Experimentally, TiBr4 (Pa-3) has a formation enthalpy of -616.7 kJ/mol (298 K). With revPBE, we obtain for cubic titanium tetrabromide (remark: it relaxed far from the starting structure) a formation energy of -1.31 eV per atom.